With a mean-field microkinetic model on r2SCAN+rVV10//rev-vdW-DF2 (worse than guessing on published processes), we obtain for thermal ALD of Ni on Ni(111) from Ni(Me-amd)2, then NH3 (doses: 10 Pa for 2 s then 100 Pa for 10 s, with 5 s purges, Me-amd: N,N'-dimethylacetamidinate) (remark: this model missed its lab check; the model has no sink for the precursor's carbon, so any that stays limits growth; saturation is unsure, as dense layers rebuild the surface; self-limited growth) a net Ni growth per cycle (400 °C) of 2.9 atoms/nm².